{"compound": "porous OSG (SiCOH) network of composition Si₂₇C₁₈O₄₅H₅₄ with three Si atoms for every two methyl groups", "system": "reaction Si-CH3 + CH3OH → Si-OCH3 + CH4 of one molecule with one Si-CH3 bond, one typical bond, r = 1.84 Å, θ(Si–C–X) = 109°/111°/112°, nearest neighbors of attacked Si: 3 O and 1 C, of leaving C: 3 H and 1 Si", "method": "PBE0-D3(BJ) on r2SCAN+rVV10 geometries", "remark": "not checked against measurements; the glass is a bond-switching model", "insertion energy of the intact molecule from the gas phase to a site beside the bond in the empty glass [eV]": -0.52}
{"compound": "the gas-phase protolysis Rh(EtCp)(cod) + HCl → Rh(cod)Cl + EtCpH", "system": "EtCpH: 1-ethylcyclopentadiene, cod: 1,5-cyclooctadiene", "method": "r2SCAN-D4//ωB97X-D3(BJ)", "remark": "the same calculation in ωB97M-V missed its lab check on transition metals' reaction enthalpies", "enthalpy change from reactants to products at 298 K [kJ/mol]": 75.1}
{"compound": "amorphous indium gallium zinc oxide with an atomic ratio of In:Ga:Zn = 1:1:4", "system": "Zn atom (bonded to 3 O and 1 H; to 4 O without the defect; 1.80 Å from the defect) at an O vacancy holding two H (charge +2; as one H on metal and a hydroxyl; the missing O was bonded to 1 In, 1 Ga and 2 Zn; nearest metals Ga at 1.9 Å, Zn at 2.0 Å, In at 2.6 Å, Ga at 3.3 Å and Zn at 3.5 Å)", "method": "r2SCAN", "remark": "such values missed their lab check; a learned potential made the glass; the structure isn't a minimum in HSE06", "C_Q(⁶⁷Zn) [MHz]": -21.3, "ηQ": 0.79}
{"compound": "hexagonal gallium(III) nitride", "system": "pair made of a Zn-for-Ga substitution and a Mg-for-Ga substitution, global-minimum configuration found for each charge state", "method": "HSE06", "remark": "the pair may not be bound; its two charges lie on unlike sites or axes; not checked against measurements", "(-/2-) CTL above the VBM [eV]": 1.06, "rate of change with pressure of ET − EV for the (-1/-2) level [meV/GPa]": 3, "pressure coefficient of the depth of the (-1/-2) charge transition level below the conduction band edge [meV/GPa]": 35}
{"compound": "polar orthorhombic (Pca21) HfO2 with N on 3.12% of the anion sites and compensating vacancies on 1.56% of the O sites", "system": "clamped to the polar phase's (111) plane at +2% biaxial strain, in its own lowest orientation, Hf32O61N2 cell", "method": "LDA", "remark": "not checked against measurements", "energy above the polar Pca2_1 film [meV per formula unit]": 0.0}
{"compound": "pristine (0001) facet of α-phase Al₂O₃", "system": "Cl atom (bonded to Sn, and to Al of the surface) of intact adsorbed SnCl4, surface coverage 0.73 nm⁻²", "method": "HSE06 ΔSCF on r2SCAN+rVV10 geometries", "remark": "its lab check passed, but had no case like this; partly dissociated, with a bond stretched by over 18%; at best metastable, as a reacted form is lower", "Cl 2p3/2 BE (vs. E_vac of the adsorbate-free surface, one-point calibration to experiment) [eV]": 204.29}
{"compound": "the reactant complex of the gas-phase abstraction RhCl(CO)2 + GeH3 → Rh(CO)2 + GeH3Cl", "system": "doublet", "method": "PW6B95-D3(BJ)//ωB97X-D3(BJ)", "remark": "not checked against measurements", "H(298 K) − ΣH(free reactants, 298 K) [kJ/mol]": -146.4}
{"compound": "monoclinic zirconium oxide", "space_group": "P2₁/c", "system": "pair made of a Mg-for-Zr substitution and a Cl-for-O substitution, charge -2, spin 1/2, on the O site with 3 Zr at a mean 2.09 Å, about C1 symmetry, nucleus: Zr with 7 O at 2.04 to 2.30 Å, 5.63 Å from the atom with the most spin", "method": "PBEsol on HSE06 geometries", "remark": "hardly checked against measurements for such a metal; much of the isotropic part may be the PAW potential's error; the isotropic part is numerically unsure by about 3 MHz; the orbital term is left out, and may be large; the isotropic part lacks core polarization", "isotropic component of the ⁹¹Zr hyperfine tensor [MHz]": -6.89}
{"compound": "a-SiO₂ with a free-OH surface coverage of 1.4 groups/nm²", "system": "etch step (*O)SiF3 + HF(g) + NH3(g) → *OH + NH3(g) + SiF4(g) (HF breaking the last Si-O back bond, with NH3 as the proton's relay; once the site has reacted with 2 HF), Si center with bond distances of 1.56, 1.57 and 1.58 Å to F and 1.59 Å to O before reaction, 1.59 Å bond cleaved, 1.45 nm² simulation cell", "method": "HSE06-D3(BJ)//r2SCAN+rVV10 with a ωB97M-V cluster correction", "remark": "not checked against measurements; one patch of a glass that a learned potential made; one site of one small amorphous model; the surface is metastable, as it has a lower form", "total adsorption energy of the two co-adsorbed reactants (negative for exothermic adsorption) [eV]": -1.38, "reaction energy ΔEr (free reactants → free products) [eV]": 0.09}
{"compound": "Sc,Cl-codoped polar orthorhombic Hf₀.₅Zr₀.₅O₂ (Pca2₁) with Sc on 6.25% of cation sites and Cl on 3.12% of anion sites", "system": "fully relaxed, single Hf₁₅Zr₁₅Sc₂O₆₂Cl₂ SQS", "method": "r2SCAN+rVV10", "remark": "not checked against measurements", "unit-cell dimension a [Å]": 5.277, "unit-cell parameter b [Å]": 5.065, "cell parameter c [Å]": 5.087}
{"compound": "C at the coincidence interface of W(001) with TiN(001)", "system": "one solute atom per 0.80 nm², matched at 8:9 surface cells, rotated by 45°, TiN strained by -0.2% and -0.2%", "method": "PBEsol", "remark": "not checked against measurements; an idealized interface, with no sites tried inside the TiN", "ΔE_seg for the lowest-energy segregation site, bulk W interstitial reference (negative = attractive) [eV]": -2.55}
{"compound": "L10 TiAl(101) / 7 atomic planes of N-terminated rock-salt TiN(111) / L10 TiAl(101) junction", "system": "bottom electrode first and aligned with the top one, 2:4:2 matched surface cells, up to 4% strain, close-packed rows parallel", "method": "r2SCAN", "remark": "an idealized interface", "interlayer distance between the lower TiAl and TiN [Å]": 1.19, "closest Al-N approach between the lower TiAl and the TiN [Å]": 2.00, "closest Al-Ti approach between the lower TiAl and the TiN [Å]": 2.96, "closest Ti-N approach between the lower TiAl and the TiN [Å]": 2.05, "shortest Ti-Ti distance (between the lower TiAl and the TiN) [Å]": 2.95}
{"compound": "Nb(CH₃)₃Cl₂* → Nb(CH₃)₂Cl₂* + CH₃* on Si-terminated NbSi₂(101̄2) with 13.7 preadsorbed Si atoms/nm²", "system": "1.53 nm² surface supercell", "method": "harmonic transition-state theory on r2SCAN+rVV10//rev-vdW-DF2", "remark": "the same calculation in rev-vdW-DF2 missed its lab check on clean surfaces' barriers; an adsorbed state may be short-lived; a ligand has nearly left the adsorbed molecule; the layer has a lower arrangement that the search missed; the barrier may be too high, as the path starts above the reactants' lowest state; may be too fast, as any rise to the separated fragments isn't counted", "log10 of the forward rate constant in s⁻¹ at 200 °C": 2.0, "log10 of the forward rate constant in s⁻¹ at 300 °C": 3.7, "log10 of the forward rate constant in s⁻¹ at 400 °C": 4.8}
{"compound": "amorphous indium gallium zinc oxide with an atomic ratio of In:Ga:Zn = 1:4:1", "system": "O atom (bonded to 3 Ga at 1.86 to 1.94 Å), quenched, defect-free, sample ID 8", "method": "LAK on r2SCAN geometries", "remark": "such values missed their lab check; a learned potential made the glass", "NQCC C_Q for ¹⁷O [MHz]": 5.03}
{"compound": "zinc blende AlN with Ga on 12.5% of the cation sites and Y on 12.5% of the cation sites", "system": "stress-free, one quasi-random Al36Ga6Y6N48 cell", "method": "r2SCAN", "remark": "the same calculation in HSE06 missed its lab check", "computed E_gap (counting any defect levels) [eV]": 3.5}
{"compound": "zirconium disilicide", "space_group": "Cmcm", "system": "migration of the Zr vacancy, self-diffusion, lattice parameters c < a < b, rich limits from the pure elements or spontaneous vacancy formation, competing phases neglected", "method": "PBEsol on r2SCAN geometries", "remark": "the same calculation in r2SCAN missed its lab check; a lower path may be missing; diffusion in real samples may be far faster", "Ea for diffusion, equilibrium cv, Zr-rich [eV]": 9.06, "Ea for diffusion, equilibrium cv, Si-rich [eV]": 6.78}